Computed values

| Crystal | Case | Method | Remark | Result |
|---|---|---|---|---|
| clean Cu(111) vs. SiOCH modelled as methylated a-SiO2 with 2.8 Si-CH3/nm² and 1.4 OH/nm² | initial uptake of Si2Cl6 after the inhibitor (dimethylamino)trimethylsilane (100 Pa; a layer with a one-molecule gap in each cell wherever it stays, which leaves SiOCH with none), precursor partial pressure 10 Pa | transition-state theory on rev-vdW-DF2//r2SCAN+rVV10 (no better than guessing on published processes) | this method missed its lab check on sticking probabilities; first steps on ideal surfaces, not a film's selectivity; one patch of a glass that a learned potential made; the slab may have a lower form; this approach missed its lab check on selectivity; uptake on Cu(111) may be too low | log10 of the ratio of the uptake rate on Cu(111) to that on SiOCH at 250 °C 2.0; log10 of the ratio of the uptake rate on Cu(111) to that on SiOCH at 400 °C 1.8 |
| single Ru adatom on clean MgO(100) | without surface reaction | HSE06+D3(BJ)//r2SCAN+rVV10 | the same calculation in r2SCAN+rVV10 missed its lab check | energy gain on adsorption of an isolated atom, E(slab) + E(free atom) − E(adatom/slab) 1.30 eV |